Computed values

Calculations on holes in ordered GeSe0.25S0.75 (Pm) with HSE06+SOC yield an absolute Seebeck coefficient S(T = 300 K) at doping level N = 1e+18 cm⁻³ of 498 μV/K, an absolute Seebeck coefficient S(T = 300 K) at doping level N = 1e+19 cm⁻³ of 306 μV/K, an absolute Seebeck coefficient S(T = 300 K) at doping level N = 1e+20 cm⁻³ of 145 μV/K and an absolute Seebeck coefficient S(T = 300 K) at doping level N = 1e+21 cm⁻³ of 60 μV/K.